Relaxed structures from a DFT study of XeF2 adsorbed on hydroxylated β-Ga2O3(010), with 5.8 terminal OH and 5.8 bridging OH per nm²

They can include metastable forms and reference structures, such as a clean host or a free molecule. Learned potentials proposed many of the starting structures, and made any amorphous part.

A slab (F2Ga48H32O88Xe), relaxed in r2SCAN+rVV10 with the first 64 atoms held:
171
Lattice="11.595 0 0 -2.9132 11.8541 0 0 0 33" pbc="T T F"
H 0.086 2.013 5
H 5.877 2.017 5.003
H 3.481 5.823 5.08
H 9.279 5.826 5.08
H 0.776 6.104 5.14
H 6.575 6.106 5.142
H 3.143 9.469 5.338
H 8.938 9.467 5.337
O 2.661 6.245 5.365
O 8.458 6.245 5.366
O -0.102 5.953 5.536
O 5.697 5.956 5.538
O 2.764 10.25 5.752
O 8.56 10.249 5.751
O -0.211 1.915 5.909
O 5.583 1.913 5.912
H -0.789 7.461 6.334
H 5.008 7.463 6.335
H 4.661 0.448 6.402
H 10.461 0.448 6.402
H -1.98 11.414 6.382
H 3.818 11.414 6.382
H 4.384 3.201 6.571
H 10.173 3.206 6.567
Ga 0.117 4.928 7.009
Ga 5.914 4.929 7.009
Ga 2.827 6.977 6.999
Ga 8.624 6.977 7
O 1.466 0.061 7.066
O 7.263 0.061 7.067
O -1.32 7.886 7.054
O 4.476 7.888 7.054
O 1.3 11.826 7.138
O 7.098 11.827 7.137
O 1.547 3.789 7.156
O 7.344 3.789 7.156
O 4.306 3.982 7.152
O 10.102 3.982 7.155
O 1.374 8.075 7.207
O 7.172 8.075 7.207
Ga 1.709 9.922 7.244
Ga 7.506 9.922 7.244
Ga 1.116 1.959 7.26
Ga 6.912 1.959 7.261
Ga 2.921 4.041 8.534
Ga 8.717 4.042 8.535
Ga 4.236 1.048 8.644
Ga 10.034 1.049 8.644
O 2.686 2.036 8.598
O 8.483 2.036 8.598
O 0.06 5.902 8.586
O 5.857 5.903 8.587
O 2.857 5.961 8.554
O 8.654 5.961 8.554
Ga -0.029 7.827 8.558
Ga 5.768 7.827 8.558
O 0.17 9.835 8.603
O 5.967 9.835 8.604
Ga -1.381 10.825 8.586
Ga 4.416 10.825 8.587
O 2.834 9.941 8.747
O 8.632 9.941 8.747
O 0.025 1.931 8.768
O 5.823 1.93 8.769
O 9.952 3.972 10.049
O 1.539 3.858 10.144
O 7.344 3.851 10.12
O 4.145 3.987 10.057
Ga -0.041 4.848 10.076
Ga 5.764 4.844 10.077
Ga 2.908 6.995 10.086
Ga 8.701 7.012 10.066
O -1.281 7.886 10.053
O 4.52 7.863 10.071
O 1.335 8.01 10.143
O 7.128 8.002 10.131
O -1.403 11.831 10.142
O 4.393 11.816 10.149
O 4.269 0.043 10.183
O 10.078 0.04 10.181
Ga 1.324 1.886 10.216
Ga 7.132 1.871 10.206
Ga 1.551 9.986 10.204
Ga 7.335 9.972 10.21
O 8.575 2.047 11.637
Ga 8.772 4.048 11.556
Ga 2.986 4.066 11.578
O 0.052 5.902 11.583
O 5.85 5.864 11.6
O 2.825 5.981 11.627
O 8.655 5.97 11.585
Ga -0.105 7.819 11.585
Ga 5.679 7.788 11.629
O 0.092 9.813 11.649
O 5.891 9.796 11.632
Ga 4.342 1.072 11.714
Ga 10.146 1.055 11.715
O 5.949 1.941 11.715
O 2.76 2.065 11.651
O 2.714 9.93 11.731
O 8.496 9.944 11.739
Ga -1.492 10.802 11.664
Ga 4.328 10.801 11.697
O 0.162 1.928 11.756
O 4.252 3.96 13.043
O 10.073 3.998 13.016
O 7.428 3.881 13.115
Ga 5.849 4.845 13.124
Ga 0.058 4.903 13.107
Ga 8.632 6.994 13.112
O 4.488 7.808 13.138
O -1.367 7.869 13.068
O 7.071 7.947 13.11
O 4.261 0.063 13.246
Ga 1.433 1.903 13.223
Ga 7.188 1.879 13.202
O 1.6 3.896 13.201
Ga 2.863 7.017 13.171
O 1.262 7.962 13.174
Ga 7.189 9.944 13.223
Ga 1.461 9.989 13.208
O -1.474 11.82 13.23
O 4.383 11.819 13.226
O 10.102 0.03 13.254
Ga 8.935 3.999 14.492
O 2.763 2.129 14.618
O 8.553 2.154 14.601
Ga 3.146 4.016 14.555
O 0.05 5.936 14.633
O 8.648 5.891 14.625
Ga -0.223 7.845 14.575
O 5.832 9.742 14.566
O 0.104 9.753 14.611
O 5.891 1.996 14.678
O 5.87 5.806 14.68
O 2.805 5.925 14.677
Ga 5.679 7.822 14.736
O 2.746 9.872 14.675
O 8.552 9.851 14.684
Ga -1.422 10.675 14.652
Ga 9.958 1.036 14.766
Ga 4.262 1.086 14.804
O 0.059 1.899 14.815
Ga 4.379 10.791 14.804
H -0.16 2.757 15.261
H -0.474 5.494 15.337
H 8.123 6.357 15.318
H 8.306 9.157 15.336
H 6.438 1.628 15.411
H 5.342 5.333 15.368
H 3.35 6.423 15.363
H 2.205 10.112 15.448
H 0.894 0.938 15.825
O 10.28 3.967 15.833
F 7.257 7.773 15.807
O 4.296 7.626 15.986
O 1.422 0.117 16.13
O 4.234 4.07 16.055
O 7.167 0.059 16.215
O -1.071 7.8 16.189
O 4.396 0.061 16.297
F 10.078 0.161 16.315
H 9.99 3.964 16.749
H 3.397 11.789 16.652
H 3.611 0.121 16.848
H 3.795 4.41 16.839
H -0.795 8.498 16.788
H 4.633 7.619 16.886
H 8.48 11.47 17.002
O -2.161 11.373 17.275
Xe 6.249 9.655 18.592

A slab (F2Ga48H32O88Xe), relaxed in r2SCAN+rVV10 with the first 64 atoms held:
171
Lattice="11.595 0 0 -2.9132 11.8541 0 0 0 33" pbc="T T F"
H 0.086 2.013 5
H 5.877 2.017 5.003
H 3.481 5.823 5.08
H 9.279 5.826 5.08
H 0.776 6.104 5.14
H 6.575 6.106 5.142
H 3.143 9.469 5.338
H 8.938 9.467 5.337
O 2.661 6.245 5.365
O 8.458 6.245 5.366
O -0.102 5.953 5.536
O 5.697 5.956 5.538
O 2.764 10.25 5.752
O 8.56 10.249 5.751
O -0.211 1.915 5.909
O 5.583 1.913 5.912
H -0.789 7.461 6.334
H 5.008 7.463 6.335
H 4.661 0.448 6.402
H 10.461 0.448 6.402
H -1.98 11.414 6.382
H 3.818 11.414 6.382
H 4.384 3.201 6.571
H 10.173 3.206 6.567
Ga 0.117 4.928 7.009
Ga 5.914 4.929 7.009
Ga 2.827 6.977 6.999
Ga 8.624 6.977 7
O 1.466 0.061 7.066
O 7.263 0.061 7.067
O -1.32 7.886 7.054
O 4.476 7.888 7.054
O 1.3 11.826 7.138
O 7.098 11.827 7.137
O 1.547 3.789 7.156
O 7.344 3.789 7.156
O 4.306 3.982 7.152
O 10.102 3.982 7.155
O 1.374 8.075 7.207
O 7.172 8.075 7.207
Ga 1.709 9.922 7.244
Ga 7.506 9.922 7.244
Ga 1.116 1.959 7.26
Ga 6.912 1.959 7.261
Ga 2.921 4.041 8.534
Ga 8.717 4.042 8.535
Ga 4.236 1.048 8.644
Ga 10.034 1.049 8.644
O 2.686 2.036 8.598
O 8.483 2.036 8.598
O 0.06 5.902 8.586
O 5.857 5.903 8.587
O 2.857 5.961 8.554
O 8.654 5.961 8.554
Ga -0.029 7.827 8.558
Ga 5.768 7.827 8.558
O 0.17 9.835 8.603
O 5.967 9.835 8.604
Ga -1.381 10.825 8.586
Ga 4.416 10.825 8.587
O 2.834 9.941 8.747
O 8.632 9.941 8.747
O 0.025 1.931 8.768
O 5.823 1.93 8.769
O -1.284 7.886 10.047
O 4.506 7.881 10.048
O 1.537 3.858 10.138
O 7.344 3.853 10.125
O 4.142 3.988 10.058
O 9.941 3.99 10.07
Ga -0.043 4.849 10.084
Ga 5.764 4.835 10.07
Ga 2.903 6.996 10.078
Ga 8.703 7.002 10.072
O 1.333 8.011 10.145
O 7.128 8.005 10.135
O -1.401 11.826 10.141
O 4.4 11.82 10.143
O 4.274 0.044 10.19
O 10.083 0.037 10.181
Ga 1.329 1.885 10.216
Ga 7.133 1.884 10.212
Ga 1.553 9.988 10.208
Ga 7.345 9.98 10.207
O 8.585 2.043 11.629
O 2.772 2.062 11.643
Ga 2.973 4.055 11.582
Ga 8.79 4.055 11.616
O 0.031 5.895 11.602
O 5.835 5.886 11.579
O 2.808 5.973 11.608
O 8.627 5.984 11.599
Ga -0.111 7.812 11.574
Ga 5.683 7.798 11.571
O 5.898 9.787 11.642
Ga 4.352 1.068 11.729
Ga 10.155 1.056 11.72
O 0.164 1.939 11.743
O 5.971 1.917 11.734
O 0.11 9.812 11.656
O 2.718 9.934 11.741
O 8.519 9.916 11.731
Ga -1.476 10.797 11.663
Ga 4.333 10.795 11.67
O 4.247 4 13.034
O -1.379 7.908 13.038
O 7.429 3.889 13.103
O 10.012 4.013 13.108
Ga 5.86 4.834 13.085
Ga 0.013 4.866 13.126
Ga 8.64 6.985 13.134
O 4.426 7.824 13.051
O 10.112 0.002 13.229
Ga 1.415 1.914 13.232
Ga 7.268 1.893 13.207
O 1.603 3.916 13.193
Ga 2.823 6.962 13.159
O 1.271 7.966 13.179
O 7.076 7.974 13.168
Ga 7.256 9.945 13.225
Ga 1.462 9.977 13.222
O -1.428 11.825 13.205
O 4.382 11.812 13.212
O 4.314 0.057 13.282
Ga -0.247 7.84 14.543
Ga 5.561 7.82 14.549
O 5.932 2.004 14.645
O 2.78 2.119 14.564
O 8.624 2.074 14.569
Ga 3.168 4.002 14.582
O 5.919 5.906 14.589
O 0.13 5.956 14.626
O 0.094 9.717 14.633
O 5.862 9.698 14.605
O 0.1 1.911 14.741
Ga 8.839 3.994 14.705
O 2.896 5.924 14.701
O 8.706 5.987 14.677
O 2.777 9.876 14.727
Ga -1.389 10.75 14.677
Ga 4.412 10.789 14.723
Ga 10.052 1.002 14.791
Ga 4.308 1.162 14.78
O 8.565 9.917 14.787
H -0.117 2.768 15.188
H 6.195 2.651 15.33
H -0.337 5.463 15.346
H 6.51 5.487 15.253
H 3.447 6.404 15.38
H 9.227 6.482 15.366
H 2.247 10.182 15.486
H 8.033 10.415 15.477
O 10.384 4.003 15.834
F 7.345 4.075 15.857
H 1.294 0.8 16.144
O 4.065 3.744 16.149
O 4.563 7.521 16.07
O -1.266 7.57 16.065
O 7.362 11.77 16.23
O 4.192 0.105 16.291
O 4.394 11.738 16.338
O -1.203 11.78 16.271
H 2.731 0.054 16.454
H 4.522 4.522 16.484
H -1.674 8.349 16.45
H 4.275 8.315 16.529
H 6.518 11.624 16.677
H 10.175 3.951 16.771
H 4.771 0.413 16.998
F 4.248 10.566 17.217
Xe 8.481 2.321 18.693

A slab (Ga48H32O88), relaxed in r2SCAN+rVV10 with the first 64 atoms held:
168
Lattice="11.595 0 0 -2.9132 11.8541 0 0 0 29" pbc="T T F"
H 0.086 2.013 5
H 5.877 2.017 5.003
H 3.481 5.823 5.08
H 9.279 5.826 5.08
H 0.776 6.104 5.14
H 6.575 6.106 5.142
H 3.143 9.469 5.338
H 8.938 9.467 5.337
O 2.661 6.245 5.365
O 8.458 6.245 5.366
O -0.102 5.953 5.536
O 5.697 5.956 5.538
O 2.764 10.25 5.752
O 8.56 10.249 5.751
O -0.211 1.915 5.909
O 5.583 1.913 5.912
H -0.789 7.461 6.334
H 5.008 7.463 6.335
H 4.661 0.448 6.402
H 10.461 0.448 6.402
H -1.98 11.414 6.382
H 3.818 11.414 6.382
H 4.384 3.201 6.571
H 10.173 3.206 6.567
Ga 0.117 4.928 7.009
Ga 5.914 4.929 7.009
Ga 2.827 6.977 6.999
Ga 8.624 6.977 7
O 1.466 0.061 7.066
O 7.263 0.061 7.067
O -1.32 7.886 7.054
O 4.476 7.888 7.054
O 1.3 11.826 7.138
O 7.098 11.827 7.137
O 1.547 3.789 7.156
O 7.344 3.789 7.156
O 4.306 3.982 7.152
O 10.102 3.982 7.155
O 1.374 8.075 7.207
O 7.172 8.075 7.207
Ga 1.709 9.922 7.244
Ga 7.506 9.922 7.244
Ga 1.116 1.959 7.26
Ga 6.912 1.959 7.261
Ga 2.921 4.041 8.534
Ga 8.717 4.042 8.535
Ga 4.236 1.048 8.644
Ga 10.034 1.049 8.644
O 2.686 2.036 8.598
O 8.483 2.036 8.598
O 0.06 5.902 8.586
O 5.857 5.903 8.587
O 2.857 5.961 8.554
O 8.654 5.961 8.554
Ga -0.029 7.827 8.558
Ga 5.768 7.827 8.558
O 0.17 9.835 8.603
O 5.967 9.835 8.604
Ga -1.381 10.825 8.586
Ga 4.416 10.825 8.587
O 2.834 9.941 8.747
O 8.632 9.941 8.747
O 0.025 1.931 8.768
O 5.823 1.93 8.769
O 9.954 3.982 10.043
O -1.291 7.887 10.041
O 4.507 7.879 10.043
O 7.346 3.844 10.117
O 1.54 3.855 10.139
O 4.154 3.991 10.051
Ga -0.036 4.848 10.079
Ga 5.774 4.84 10.071
Ga 2.896 7.013 10.062
Ga 8.698 7.009 10.067
O 1.326 8.018 10.135
O 7.127 8.01 10.144
O -1.402 11.827 10.149
O 4.269 0.045 10.185
O 10.085 0.056 10.209
Ga 1.307 1.879 10.218
Ga 7.142 1.861 10.212
Ga 1.543 9.991 10.203
Ga 7.346 10 10.222
O 4.396 11.803 10.157
O 8.593 2.038 11.642
O 2.782 2.084 11.646
Ga 8.788 4.03 11.55
Ga 2.989 4.072 11.558
O 0.055 5.918 11.578
O 5.853 5.892 11.586
O 2.812 5.982 11.587
O 8.627 5.957 11.576
Ga -0.132 7.83 11.57
Ga 5.678 7.805 11.567
O 0.079 9.812 11.648
Ga 4.357 1.071 11.717
O 5.969 1.927 11.728
O 5.895 9.768 11.662
O 2.705 9.92 11.732
O 8.502 9.927 11.749
Ga -1.498 10.816 11.692
Ga 4.328 10.78 11.698
Ga 10.156 1.014 11.823
O 0.163 1.935 11.764
O 4.271 4.02 13.024
O 10.112 4.025 13
O -1.421 7.827 13.035
O 4.4 7.819 13.031
O 7.439 3.876 13.084
Ga 5.884 4.843 13.088
Ga 0.079 4.952 13.123
Ga 8.609 6.919 13.134
Ga 2.779 6.999 13.118
O 1.486 0.02 13.218
O 4.287 0.057 13.248
Ga 1.463 1.942 13.194
Ga 7.244 1.86 13.209
O 1.628 3.949 13.186
O 7.056 7.92 13.237
O 1.215 7.968 13.158
Ga 1.448 9.984 13.21
O 4.363 11.789 13.234
O 10.084 0.002 13.345
Ga 7.244 9.969 13.279
Ga 9.006 3.895 14.478
Ga 3.183 4.034 14.54
Ga 5.495 7.835 14.545
O 8.57 2.114 14.598
O 2.821 2.173 14.593
Ga -0.333 7.917 14.552
O 5.823 9.684 14.632
O 0.08 9.768 14.591
O 5.891 2.019 14.66
O 8.556 5.787 14.658
O 2.792 5.946 14.656
O 5.938 5.871 14.671
O 0.015 6.019 14.656
O 2.752 9.834 14.71
O 8.652 9.839 14.663
Ga -1.39 10.846 14.739
Ga 4.281 1.086 14.799
O 0.176 2.042 14.812
Ga 4.38 10.808 14.813
H 7.621 5.851 14.961
Ga 9.79 0.702 15.236
H 8.798 9.046 15.222
H -0.254 2.858 15.253
H 5.381 5.371 15.347
H 3.335 6.435 15.337
H 6.436 1.805 15.44
H -0.478 5.537 15.359
H 2.191 10.182 15.433
H 0.665 1.526 15.511
O 10.391 3.969 15.797
O 4.359 4.192 15.978
O 4.463 7.475 16.042
O -1.469 7.938 16.014
O 1.463 0.147 16.196
O 4.373 0.045 16.28
O 4.236 11.787 16.319
H 4.122 8.263 16.474
H 3.321 11.766 16.649
H 3.504 0.012 16.706
H 10.116 3.78 16.699
H -1.182 8.52 16.726
H 3.969 4.553 16.779
H 8.455 11.474 16.922
O -2.22 11.243 17.193
